1. baddeleyite-type hafnia, complex of Ti on the Hf site and H in an interstitial position, total spin moment of 1 μB in the 0 charge state and 0 μB in the -1 charge state, with a metastable structure in the 0 charge state: r²SCAN (remark: one charge is never the lowest (negative U); one vibration describes it poorly; the host also self-traps holes; such barriers missed their lab check, and real ones can be far lower) classical barrier for hole capture at charge state -1 (configuration-coordinate diagram) 0.15 eV
2. β-gallium(III) oxide (#12), O interstitial, net spin moment: 1 μB for charge +1, 0 μB for charge 0: HSE06 (remark: such barriers missed their lab check, and real ones can be far lower) classical barrier to electron trapping by the defect in charge state +1, from configuration-coordinate curves 0.15 eV, Marcus electron-capture barrier, q = +1 0.20 eV
3. monoclinic zirconium dioxide, N on the O site, O site, CN = 3 (Zr), d<sub>avg</sub> = 2.09 Å, M = 0 μB (q = +5), 1 μB (q = +4): HSE06 (remark: it has rearranged away from the named sites; the host also self-traps holes; such barriers missed their lab check, and real ones can be far lower) classical barrier for hole capture at charge state +4 (configuration-coordinate diagram) 0.05 eV, Marcus barrier for valence-band hole capture by the +4 charge state 0.05 eV
4. sapphire (aluminum oxide), Cu in an interstitial position, net spin moment: 0 μB for charge +1, 1 μB for charge 0: r²SCAN (remark: one charge is never the lowest (negative U); from an extrapolated curve; such barriers missed their lab check, and real ones can be far lower) classical barrier to electron trapping by the defect in charge state +1, from configuration-coordinate curves 0.31 eV, Marcus electron-capture barrier, q = +1 0.31 eV
5. wurtzite ZnO (P63mc), Ga on Zn's site next to a vacancy of Zn, net spin 2 μB at charge +1 and 1 μB at charge 0: HISS (remark: from an extrapolated curve; such barriers missed their lab check, and real ones can be far lower) classical barrier to electron trapping by the defect in charge state +1, from configuration-coordinate curves 0.40 eV, classical barrier for hole capture at charge state 0 (configuration-coordinate diagram) 0.00 eV
6. 4H-silicon carbide, complex of Al on the Si site and a vacancy on the C sublattice, on the hexagonal site of C and the quasi-cubic site of Si, magnetic moment 0 μB at charge +1 and 1 μB at charge 0, metastable configuration at charge +1: r²SCAN (remark: from an extrapolated curve; such barriers missed their lab check, and real ones can be far lower) classical barrier to electron trapping by the defect in charge state +1, from configuration-coordinate curves 0.46 eV
7. rutile titanium dioxide (#136), Hg on the Ti site, total spin moment of 0 μB in the 0 charge state and 1 μB in the -1 charge state, with a metastable structure in the 0 charge state: HISS (remark: one charge is never the lowest (negative U); depends on the cell's size; such barriers missed their lab check, and real ones can be far lower) classical barrier to electron trapping by the defect in charge state 0, from configuration-coordinate curves 0.60 eV, Marcus electron-capture barrier, q = 0 0.73 eV
8. silicon (Si), complex of a substitutional Ge atom and Fe in an interstitial position, net spin moment: 3 μB for charge +1, 2 μB for charge 0: DD-r²SCAN (remark: the pair isn't bound at some charges; from an extrapolated curve; such barriers missed their lab check, and real ones can be far lower) classical barrier to electron trapping by the defect in charge state +1, from configuration-coordinate curves 0.84 eV, classical barrier for hole capture at charge state 0 (configuration-coordinate diagram) 0.56 eV